Simulation summary

- reaction Ti(CH3CH(CH3)OH)(CH3CH(CH3)O)3(NH)* → Ti(CH3CH(CH3)O)3(NH)* + CH3CH(CH3)OH* on N/Ti-terminated TiN(100): rev-vdW-DF2 Ti-O distance in the transition state (breaking bond) 3.71 Å, magnitude of the transition state's imaginary frequency (rigid slab) 52 cm-1, net Bader charge on the adsorbate in the transition state -0.95 e, zero-point correction to the forward barrier -0.01 eV
- reaction Ti(CH3CH(CH3)O)(CH3C(CH3)O)* → Ti(CH3CH(CH3)O)* + CH3C(CH3)O* on Al-terminated γ-TiAl(110): rev-vdW-DF2 Ti-O distance in the transition state (breaking bond) 2.84 Å, magnitude of the transition state's imaginary frequency (rigid slab) 92 cm-1, net Bader charge on the adsorbate in the transition state -1.57 e, zero-point correction to the forward barrier -0.06 eV
- reaction Ti(CH3CH(CH3)O)4* → Ti(CH3CH(CH3)O)3* + CH3CH(CH3)O* on Si-terminated C54-TiSi2(111): rev-vdW-DF2 Ti-O distance in the transition state (breaking bond) 2.96 Å, magnitude of the transition state's imaginary frequency (rigid slab) 43 cm-1, net Bader charge on the adsorbate in the transition state -0.73 e, zero-point correction to the forward barrier -0.02 eV